First-principles data

Calculations on NiBSe<sub>3</sub> in #12 with r²SCAN+rVV10 yield a B–B nearest-neighbor distance of 1.69 angstrom, a shortest B–Se bond length of 2.06 angstrom and a shortest Ni–Se bond length of 2.39 angstrom.
Calculations on Na3NiPd3O8 in C2/m with r²SCAN+U yield a shortest Pd–O bond length of 2.02 angstrom, a shortest Ni–O bond length of 2.05 angstrom and a shortest Na–O bond length of 2.26 angstrom.